Calculated properties

Q: What does HISS give for the Ge–H complex (Ge<sub>Si</sub>–H<sub>i</sub>) in β-silicon nitride (space group #176) (M<sub>tot</sub> = 1 μ_B at q = -2, M<sub>tot</sub> = 0 μ_B at q = -3, metastable state at q = -2) (remark: it has rearranged away from the named sites; one charge is never the lowest (negative U); the pair isn't bound at some charges; such barriers missed their lab check, and real ones can be far lower)?
A: The classical activation energy for electron capture at charge -2, from the CC diagram is 0.01 eV, the non-radiative electron-capture barrier by Marcus theory, starting from charge state -2 is 0.00 eV and the Marcus activation energy for hole capture by the defect in charge state -3 is 1.96 eV.

Q: What does DD-r2SCAN give for the Sb–Zn complex (SbSi–ZnSi) in c-silicon (spin state with total moment 1 μB for defect charge 0 and 0 μB for defect charge -1) (remark: the carrier changes its orbital on the way; from an extrapolated curve; such barriers missed their lab check, and real ones can be far lower)?
A: The classical activation energy for electron capture at charge 0, from the CC diagram is 0.85 eV and the classical barrier for hole capture at charge state -1 (configuration-coordinate diagram) is 0.18 eV.